Simulation summary

| formula | case | method | remark | result |
|---|---|---|---|---|
| the aqueous oxidation of the Ge-H bond of GeH2(SiH3)-H (a cluster model of SiGe) by peracetic acid with HF | 3 further explicit waters, etchant at 1 mol/L, its parts already together, one-step oxidation | LC-ωPBE-D3(BJ)/SMD//B3LYP-D4 | this method missed its lab check | ΔG(separated reactants → reactant complex) at 25 °C 24.1 kJ/mol; free-energy barrier from the separated reactants for formation of the Ge–O and H–O bonds with cleavage of the Ge–H and O–O bonds at 25 °C 148.2 kJ/mol; free energy of the product complex with respect to the isolated reactants at 25 °C -346.4 kJ/mol |
| aqueous oxidation of the Si-P bond of SiH2(OH)-PH2 (a cluster model of phosphorus-doped silicon) by H2O2 with HF | 3 further explicit waters, etchant at 1 mol/L, its parts already together, multistep oxidation | r2SCAN-D4/SMD//B3LYP-D4 | this method missed its lab check | ΔG(separated reactants → reactant complex) at 25 °C 16.8 kJ/mol; Gibbs activation energy ΔG‡ of TS1 measured from the separate reactants (2 H transfers with formation of the Si-O bond, 25 °C) 39.1 kJ/mol; free energy of the adduct intermediate relative to the isolated reactants at 25 °C 44.7 kJ/mol; TS2 Gibbs energy relative to the reactant asymptote, P-O forming, Si-P breaking, O-O breaking, 3 H transfers, 25 °C 48.8 kJ/mol; free energy of the product complex with respect to the isolated reactants at 25 °C -420.6 kJ/mol |
| Si-O bond breaking by OH⁻ in the water-solvated Si(CH$_3$)(OH)$_2$-OSiH$_3$ cluster model of a low-permittivity organosilicate | 1 further explicit water, etchant at 1 mol/L, associative path | LC-ωPBE-D3(BJ)/SMD//B3LYP-D4 | this method missed its lab check; with so few waters the separated reactants lie too high, so the etchant seems too reactive | ΔG(separated reactants → reactant complex) at 25 °C -20.0 kJ/mol; ΔG‡(TS1) vs. separated reactants (Si–O formation + H transfer, 25 °C) 35.7 kJ/mol; free energy of the adduct intermediate relative to the isolated reactants at 25 °C 7.3 kJ/mol; relative free energy of TS2 at 25 °C (Si-O cleavage, separated reactants taken as zero) 12.5 kJ/mol; free energy of the product complex with respect to the isolated reactants at 25 °C -23.2 kJ/mol |
| HfF$_3$-NHHf(OH)$_3$ + H2O reaction (aq, Hf–N cleavage, cluster model of oxidized Hf nitride surface) | 3 further explicit waters, in pure water, hydrolysis | r2SCAN-D4/SMD//B3LYP-D4 | this method missed its lab check; includes the metal's uptake of water; the metal may hold too few waters; forms with a further bridge, which can be much lower, were left out | ΔG(separated reactants → reactant complex) at 25 °C -195.4 kJ/mol; Gibbs energy of activation Δ‡G from separated reactants (hafnium–nitrogen bond cleavage, T = 25 °C) -138.2 kJ/mol; free energy of the product complex with respect to the isolated reactants at 25 °C -231.0 kJ/mol |
| Si-O bond breaking by H$_2$F$_3$⁻ in the water-solvated Si(CH$_3$)$_2$(OH)-OSi(OH)$_3$ cluster model of a low-permittivity organosilicate | 3 further explicit waters, etchant at 1 mol/L, associative path | ωB97M-V/SMD//B3LYP-D4 | this method missed its lab check | ΔG(separated reactants → reactant complex) at 25 °C -2.5 kJ/mol; ΔG‡(TS1) vs. separated reactants (Si–F formation + H transfer, 25 °C) 62.6 kJ/mol; free energy of the adduct intermediate relative to the isolated reactants at 25 °C 58.3 kJ/mol; relative free energy of TS2 at 25 °C (Si-O cleavage, separated reactants taken as zero) 60.7 kJ/mol; free energy of the product complex with respect to the isolated reactants at 25 °C -5.0 kJ/mol |
| aqueous cleavage of the Si-O bond of Si(OH)2-O in the ring Si(OH)2O(Si(OH)2O)2 (a cluster model of strained SiO2) by water (helped by H3PO4) | 3 further explicit waters, etchant at 1 mol/L, associative path | PBE0-D3(BJ)/SMD//B3LYP-D4 | this method missed its lab check | ΔG(separated reactants → reactant complex) at 25 °C -6.0 kJ/mol; free energy of the product complex with respect to the isolated reactants at 25 °C 12.7 kJ/mol |
| Ti–O bond cleavage in TiF$_3$-OTi(OH)$_3$ (a cluster model of TiO$_2$) by HCl in aqueous solution | 3 further explicit waters, etchant at 1 mol/L, its parts already together, a path on which the metal first binds the new group | ωB97M-V/SMD//B3LYP-D4 | this method missed its lab check; includes the metal's uptake of water; the metal may hold too few waters; forms with a further bridge, which can be much lower, were left out | ΔG(separated reactants → reactant complex) at 25 °C -55.8 kJ/mol; ΔG of TS1 for Ti-Cl bond formation at 25 °C with respect to the separate reactants -34.3 kJ/mol; free energy of intermediate 1 (bond not yet cleaved, new ligand other than water bound to the metal) at 25 °C with respect to the separated reactants -66.5 kJ/mol; free energy of the hydrogen-transfer transition state TS2 with respect to the isolated reactants at 25 °C -10.4 kJ/mol; TS3 free energy vs. free reactants (Ti-O bond rupture, 25 °C) -3.7 kJ/mol |
| Si-H bond oxidation by ClO⁻ in water, with the Si(OSiH$_3$)$_2$(SiH$_3$)-H cluster representing silicon's native oxide | 3 further explicit waters, etchant at 1 mol/L, multistep oxidation | PBE0-D3(BJ)/SMD//B3LYP-D4 | this method missed its lab check | ΔG(separated reactants → reactant complex) at 25 °C 39.7 kJ/mol; free energy of the adduct intermediate relative to the isolated reactants at 25 °C 23.3 kJ/mol; free energy of the second transition state with respect to the isolated reactants, H–O bond making, Si–H bond breaking and O–Cl bond breaking, 25 °C 57.0 kJ/mol; free energy of the product complex with respect to the isolated reactants at 25 °C -402.8 kJ/mol |
| splitting of Si(CH$_2$SiH$_3$)(OH)$_2$-NHSiH$_3$ (model cluster for SiCN) at its Si–N bond by the HF$_2$⁻ anion together with the NH$_4$⁺ cation in aqueous medium | 3 further explicit waters, etchant at 1 mol/L, its parts already together, associative path | r2SCAN-D4/SMD//B3LYP-D4 | this method missed its lab check | ΔG(separated reactants → reactant complex) at 25 °C 7.8 kJ/mol; ΔG of TS1 for Si-F bond formation at 25 °C with respect to the separate reactants 51.7 kJ/mol; free energy of the adduct intermediate relative to the isolated reactants at 25 °C 4.8 kJ/mol; relative free energy of TS2 at 25 °C (Si-N cleavage, separated reactants taken as zero) 5.8 kJ/mol; free energy of the product complex with respect to the isolated reactants at 25 °C -33.0 kJ/mol |
| the aqueous oxidation of the Si-Sb bond of SiH2(OH)-SbH2 (a cluster model of antimony-doped silicon) by ClO⁻ | 3 further explicit waters, etchant at 1 mol/L, one-step oxidation | ωB97M-V/C-PCM//B3LYP-D4 | this method missed its lab check | ΔG(separated reactants → reactant complex) at 25 °C 22.7 kJ/mol; Gibbs energy of the transition state relative to the separated reactants (Si-O forms, Sb-O forms, Si-Sb breaks and O-Cl breaks, 25 °C) 38.8 kJ/mol; free energy of the product complex with respect to the isolated reactants at 25 °C -397.1 kJ/mol |
| scission of the In-O linkage in In(OH)$_2$(H$_2$O)-OSn(OH)$_3$, a cluster model for an oxide containing In, Ga, Zn or Sn such as IGZO or ITO, by H$_3$PO$_4$ in water | 3 further explicit waters, etchant at 1 mol/L, a path on which the metal first binds the new group | ωB97M-V/C-PCM//B3LYP-D4 | this method missed its lab check; includes the metal's uptake of water; the metal may hold too few waters; forms with a further bridge, which can be much lower, were left out | ΔG(separated reactants → reactant complex) at 25 °C -110.0 kJ/mol; ΔG of TS1 for In-O bond formation at 25 °C with respect to the separate reactants -115.8 kJ/mol; relative free energy of TS2 at 25 °C (In-O cleavage, separated reactants taken as zero) -110.2 kJ/mol; free energy of the product complex with respect to the isolated reactants at 25 °C -128.1 kJ/mol |
| wet-etch step in which H3PO4 in water breaks the Al-N bond of the AlN cluster model AlCl2(H2O)-NH2 | 3 further explicit waters, etchant at 1 mol/L, a path on which the metal first binds the new group | ωB97M-V/SMD//B3LYP-D4 | this method missed its lab check; includes the metal's uptake of water; the metal may hold too few waters | ΔG(separated reactants → reactant complex) at 25 °C -26.3 kJ/mol; ΔG of TS1 for Al-O bond formation at 25 °C with respect to the separate reactants 15.8 kJ/mol; free energy of intermediate 1 (bond not yet cleaved, new ligand other than water bound to the metal) at 25 °C with respect to the separated reactants -1.9 kJ/mol; Gibbs free energy of TS2 (3 H transfers) relative to the separated reactants at 25 °C 0.7 kJ/mol; G(INT2) − G(separated reactants) at 25 °C (bond intact, new non-aqua ligand on the metal) -48.6 kJ/mol; Gibbs free energy of TS3 (Al-N bond cleavage and H transfer) relative to the separated reactants at 25 °C 15.9 kJ/mol |